Simulation summary

DFT-r2SCAN run on NbGe2 (P3212), neutral Ge-on-Nb antisite, 27-atom cell (remark: doubtful: the average over energy may be far from the value at the Fermi level itself, and can even change the other way) finished: DOS within ~0.4 eV of E_F = 0.350 states/eV per atom
PBE+D3(BJ) run on BeCSiTe (No. 160), 2D slab, 2-layer finished: average nearest-neighbor distance = 2.020 angstrom, distance between the outermost atomic planes = 9.745 angstrom, average spacing between adjacent layers = 6.265 angstrom
DFT-PBE run on Ge4Si3Sn (No. 156), neutral V_Si (site 1 of 3), supercell size: 32 atoms, reference: pure elements (remark: doubtful: it includes the strain energy of another functional's geometry) finished: formation enthalpy = 2.45 eV
LDA (VWN) run on B2PbV5 (No. 140) finished: computed band gap E_g = 0.00 eV